Calculated properties

formula  space group  case  experimental value  method  remark  result
Pb₂SnF₈  C2/m, monoclinic  -  -  SevenNet-0 (machine-learned potential)  -  enthalpy of formation -2.43 eV atom⁻¹
ZrVW2N2  Amm2  -  -  r2SCAN meta-GGA  -  calculated density 11.69 g/cm³; average distance from each atom to its closest neighbor 2.020 Å; length of lattice vector a 2.991 Å; lattice constant b 7.087 Å; c 7.209 Å; average nearest-neighbor distance at the 3-coordinate V site 1.974 Å
YIr2Al3  P6/mmm  -  -  LAK  -  mean density of states in a window of roughly ±0.2 eV centred on E_F 0.527 states/eV per atom
BiSeO  I4/mmm, tetragonal  6 GPa  -  r2SCAN meta-GGA  -  frequency of the lowest Γ-point optical mode (negative values denote imaginary frequencies) 53.06 1/cm
NiAs-type iron telluride  -  -  -  DFT (PBEsol)  -  magnetization M 0.73 μB/atom
YRu₂B₂  I4/mmm, tetragonal  -  -  SevenNet-l3i5 (machine-learned potential)  -  bulk modulus K 100 GPa
CdZn₃SeTeS₂  Amm2, orthorhombic  -  -  r2SCAN meta-GGA  -  cell volume per atom 23.9 Å³/atom
Bi₃Sb₂Te  P-3m1, trigonal  -  -  PET-OMat-S (machine-learned potential)  doubtful: it relaxed to a cell whose proportions differ from the given one's by over 8%  arithmetic mean of the Voigt and Reuss shear moduli 16.48 GPa; VRH Young's modulus 44.32 GPa; elastic constant C11 76.85 GPa; elastic constant C12 42.27 GPa; elastic constant C13 39.21 GPa; elastic constant C33 48.86 GPa
Tl₄BiSb₃  I4/mmm, tetragonal  with the lattice vectors of In₄BiSb₃  -  HSE06+D3(BJ)  -  mean density of states in a window of roughly ±0.2 eV centred on E_F 0.442 states/eV per atom
BaMg4Pb2Si  P4/mmm  -  -  PET-MAD-S 1.6 (machine-learned potential)  -  frequency of the lowest Γ-point optical mode (negative values denote imaginary frequencies) 43.41 1/cm
MnPd₂Pb  Fm-3m, cubic  with the lattice vectors of MnPd₂Sn  -  optPBE-vdW  without LO-TO splitting  highest phonon wavenumber at q = 0 (without LO–TO splitting) 169 1/cm
Sc₂S₂Te  P-3m1, trigonal  -  -  r2SCAN meta-GGA  -  cell volume per atom 22.9 Å³/atom
CuCrO2  Cmcm  -1.5% uniaxial strain along [100]  -  DFT (PBEsol)  -  magnetization M 0.00 μB/atom
Ba₃MoO₆  C2/m, monoclinic  -  -  DFT (PBEsol)  -  enthalpy of formation -2.64 eV atom⁻¹
6H-silicon carbide  -  biaxially strained by -0.5% in the (10-10) plane  unstrained SiC (6H, P63mc): electronic permittivity 6.52; unstrained SiC (α, 6H, P63mc): refractive index 2.67  r2SCAN meta-GGA  -  frequency of the lowest Γ-point optical mode (negative values denote imaginary frequencies) 146.8 1/cm; orientationally averaged electronic relative permittivity ε_r,∞ 6.587; orientationally averaged refractive index in the long-wavelength limit 2.567
Ag₂Pd₂Ni  P2/m, monoclinic  -  -  WC  -  mean density of states in a window of roughly ±0.4 eV centred on E_F 0.930 states/eV per atom; spin polarization near the Fermi level -37.01 %; largest local spin magnetic moment μ_spin 0.649 μB
HfV₅  P-3m1, trigonal  with the lattice vectors of NbV₅  -  HSE06 hybrid DFT  -  mean density of states in a window of roughly ±0.2 eV centred on E_F 1.101 states/eV per atom
Pt3ZnGa2  P4/mmm  -  -  r2SCAN meta-GGA  -  calculated density 14.96 g/cm³; average distance from each atom to its closest neighbor 2.664 Å; length of lattice vector a 3.223 Å; c 8.441 Å; average nearest-neighbor distance at the 8-coordinate Pt site 2.678 Å
Cu₂Sc₂STe₃  C2, monoclinic  -  -  MACE-MPA-0 (machine-learned potential)  -  enthalpy of formation -0.86 eV atom⁻¹
Al₂Ga₂PAs₃  Pmm2, orthorhombic  -  -  DFT (PBEsol)  without LO-TO splitting  highest phonon wavenumber at q = 0 (without LO–TO splitting) 413 1/cm
Mo₃Pb  Pm-3n, cubic  -  -  DFT (PBEsol)  without LO-TO splitting  highest phonon wavenumber at q = 0 (without LO–TO splitting) 215 1/cm
Co₄P₄SeS₃  R3, rhombohedral  +2.4% equibiaxial strain in (10-10), other strain components zero  -  r2SCAN meta-GGA  -  total (electronic + ionic) dielectric constant 21.6
In₃Ga₃S₃TeSe₂  P31m, trigonal  -  -  rVV10  doubtful: the gap is so narrow that the bands may be inverted  m_h* (harmonic average over directions) 0.270 m0
VRhGe  F-43m, cubic  -  -  HSE06 hybrid DFT  -  theoretical minimum direct band gap 1.834 eV